{"formula": "FePSe", "sg": "P21/c, no. 14", "case": "p-type transport", "xc": "r²SCAN+SOC", "remark": "The undoped crystal's own electrons and holes change the coefficient by 10 μV/K or more up to 10¹⁸ per cm³ at 300 K, up to 10²⁰ at 600 K and up to 10²⁰ at 900 K, and the second set's often at heavier doping and lower temperature too. Those values, of which some even have their sign reversed, hang on the gap, and on giving electrons and holes the same relaxation time. r2SCAN usually makes a gap too narrow. HSE06 gives these bands a gap of 0.94 eV", "Seebeck coefficient at 300 K (doping 1e+18 per cm³) [μV/K]": 487, "Seebeck coefficient at 300 K (doping 1e+19 per cm³) [μV/K]": 344, "Seebeck coefficient at 300 K (doping 1e+20 per cm³) [μV/K]": 165, "Seebeck coefficient at 300 K (doping 1e+21 per cm³) [μV/K]": 73}
{"formula": "Zn2GeF6", "sg": "P-31m, no. 162", "case": "p-type transport", "xc": "r²SCAN+SOC", "Seebeck coefficient at 300 K (doping 1e+18 per cm³) [μV/K]": 574, "Seebeck coefficient at 300 K (doping 1e+19 per cm³) [μV/K]": 377, "Seebeck coefficient at 300 K (doping 1e+20 per cm³) [μV/K]": 190, "Seebeck coefficient at 300 K (doping 1e+21 per cm³) [μV/K]": 63}
{"formula": "weberite-type La3TaO7", "sg": "Cmcm", "case": "electrons", "xc": "r²SCAN+SOC", "Seebeck coefficient at 300 K (doping 1e+18 per cm³) [μV/K]": -636, "Seebeck coefficient at 300 K (doping 1e+19 per cm³) [μV/K]": -439, "Seebeck coefficient at 300 K (doping 1e+20 per cm³) [μV/K]": -246, "Seebeck coefficient at 300 K (doping 1e+21 per cm³) [μV/K]": -68}
{"formula": "Mg2SnGeN4", "sg": "Pmn21, no. 31", "case": "electrons in the conduction band", "xc": "r²SCAN+SOC", "Seebeck coefficient at 300 K (doping 1e+18 per cm³) [μV/K]": -290, "Seebeck coefficient at 300 K (doping 1e+19 per cm³) [μV/K]": -118, "Seebeck coefficient at 300 K (doping 1e+20 per cm³) [μV/K]": -31}
{"formula": "PrPdP", "sg": "P63/mmc, no. 194", "case": "electrons in the conduction band", "xc": "r²SCAN+SOC", "remark": "The undoped crystal's own electrons and holes change the coefficient by 10 μV/K or more up to 10²¹ per cm³ at 300 K, up to 10²¹ at 600 K and up to 10²¹ at 900 K, and the second set's often at heavier doping and lower temperature too. Those values hang on the overlap, and on giving electrons and holes the same relaxation time. r2SCAN can close a real gap. In the DFT code and without spin-orbit coupling, HSE06 gives these bands no gap", "Seebeck coefficient at 300 K (doping 1e+18 per cm³) [μV/K]": -4, "Seebeck coefficient at 300 K (doping 1e+19 per cm³) [μV/K]": -4, "Seebeck coefficient at 300 K (doping 1e+20 per cm³) [μV/K]": -4, "Seebeck coefficient at 300 K (doping 1e+21 per cm³) [μV/K]": -6}
{"formula": "alpha-bismuth oxide", "sg": "P21/c, no. 14", "case": "p-type transport", "xc": "r²SCAN+SOC", "Seebeck coefficient at 300 K (doping 1e+18 per cm³) [μV/K]": 584, "Seebeck coefficient at 300 K (doping 1e+19 per cm³) [μV/K]": 386, "Seebeck coefficient at 300 K (doping 1e+20 per cm³) [μV/K]": 197, "Seebeck coefficient at 300 K (doping 1e+21 per cm³) [μV/K]": 72}
{"formula": "Ba2SrUO6", "sg": "P21/c, no. 14", "case": "electrons in the conduction band", "xc": "HSE06+SOC", "remark": "The electrons are so heavy that they may hop rather than move in bands, which the calculation assumes", "Seebeck coefficient at 300 K (doping 1e+18 per cm³) [μV/K]": -788, "Seebeck coefficient at 300 K (doping 1e+19 per cm³) [μV/K]": -589, "Seebeck coefficient at 300 K (doping 1e+20 per cm³) [μV/K]": -391, "Seebeck coefficient at 300 K (doping 1e+21 per cm³) [μV/K]": -189}
{"formula": "MgCd2ZnO4", "sg": "Imma, no. 74", "case": "electrons in the conduction band", "xc": "r²SCAN+SOC", "remark": "The undoped crystal's own electrons and holes change the coefficient by 10 μV/K or more up to 10¹⁸ per cm³ at 900 K, and the second set's often at heavier doping and lower temperature too. Those values hang on the gap, and on giving electrons and holes the same relaxation time. r2SCAN usually makes a gap too narrow. HSE06 gives these bands a gap of 1.92 eV", "Seebeck coefficient at 300 K (doping 1e+18 per cm³) [μV/K]": -292, "Seebeck coefficient at 300 K (doping 1e+19 per cm³) [μV/K]": -120, "Seebeck coefficient at 300 K (doping 1e+20 per cm³) [μV/K]": -31}
{"formula": "Ba3PdAl10O20", "sg": "C2/m, no. 12", "case": "p-type transport", "xc": "HSE06+SOC", "Seebeck coefficient at 300 K (doping 1e+18 per cm³) [μV/K]": 684, "Seebeck coefficient at 300 K (doping 1e+19 per cm³) [μV/K]": 486, "Seebeck coefficient at 300 K (doping 1e+20 per cm³) [μV/K]": 286, "Seebeck coefficient at 300 K (doping 1e+21 per cm³) [μV/K]": 73}
{"formula": "CuGaI4", "sg": "I-4, no. 82", "case": "p-type transport", "xc": "r²SCAN+SOC", "Seebeck coefficient at 300 K (doping 1e+18 per cm³) [μV/K]": 572, "Seebeck coefficient at 300 K (doping 1e+19 per cm³) [μV/K]": 376, "Seebeck coefficient at 300 K (doping 1e+20 per cm³) [μV/K]": 193, "Seebeck coefficient at 300 K (doping 1e+21 per cm³) [μV/K]": 65}
{"formula": "MoSi2-type OsAl2", "case": "p-type transport", "xc": "HSE06+SOC", "Seebeck coefficient at 300 K (doping 1e+18 per cm³) [μV/K]": 443, "Seebeck coefficient at 300 K (doping 1e+19 per cm³) [μV/K]": 249, "Seebeck coefficient at 300 K (doping 1e+20 per cm³) [μV/K]": 90, "Seebeck coefficient at 300 K (doping 1e+21 per cm³) [μV/K]": 43}
{"formula": "Au3SnP7", "sg": "P21/m, no. 11", "case": "electrons in the conduction band", "xc": "HSE06+SOC", "Seebeck coefficient at 300 K (doping 1e+18 per cm³) [μV/K]": -419, "Seebeck coefficient at 300 K (doping 1e+19 per cm³) [μV/K]": -224, "Seebeck coefficient at 300 K (doping 1e+20 per cm³) [μV/K]": -65, "Seebeck coefficient at 300 K (doping 1e+21 per cm³) [μV/K]": -34}
{"formula": "K2AgSb", "sg": "Cmcm, no. 63", "case": "p-type transport", "xc": "HSE06+SOC", "Seebeck coefficient at 300 K (doping 1e+18 per cm³) [μV/K]": 604, "Seebeck coefficient at 300 K (doping 1e+19 per cm³) [μV/K]": 409, "Seebeck coefficient at 300 K (doping 1e+20 per cm³) [μV/K]": 238, "Seebeck coefficient at 300 K (doping 1e+21 per cm³) [μV/K]": 134}
{"formula": "Ba3GeO4", "sg": "Pmn21, no. 31", "case": "p-type transport", "xc": "r²SCAN+SOC", "Seebeck coefficient at 300 K (doping 1e+18 per cm³) [μV/K]": 570, "Seebeck coefficient at 300 K (doping 1e+19 per cm³) [μV/K]": 373, "Seebeck coefficient at 300 K (doping 1e+20 per cm³) [μV/K]": 189, "Seebeck coefficient at 300 K (doping 1e+21 per cm³) [μV/K]": 75}
{"formula": "bismuth oxysulfide (Bi2O2S)", "sg": "Pnnm, no. 58", "case": "p-type transport", "xc": "r²SCAN+SOC", "remark": "The undoped crystal's own electrons and holes change the coefficient by 10 μV/K or more up to 10¹⁸ per cm³ at 900 K, and the second set's often at heavier doping and lower temperature too. Those values hang on the gap, and on giving electrons and holes the same relaxation time. r2SCAN usually makes a gap too narrow. HSE06 gives these bands a gap of 1.25 eV", "Seebeck coefficient at 300 K (doping 1e+18 per cm³) [μV/K]": 600, "Seebeck coefficient at 300 K (doping 1e+19 per cm³) [μV/K]": 402, "Seebeck coefficient at 300 K (doping 1e+20 per cm³) [μV/K]": 209, "Seebeck coefficient at 300 K (doping 1e+21 per cm³) [μV/K]": 111}
{"formula": "LiN3·H2O", "sg": "P63/mcm", "case": "electrons", "xc": "r²SCAN+SOC", "Seebeck coefficient at 300 K (doping 1e+18 per cm³) [μV/K]": -561, "Seebeck coefficient at 300 K (doping 1e+19 per cm³) [μV/K]": -364, "Seebeck coefficient at 300 K (doping 1e+20 per cm³) [μV/K]": -180, "Seebeck coefficient at 300 K (doping 1e+21 per cm³) [μV/K]": -53}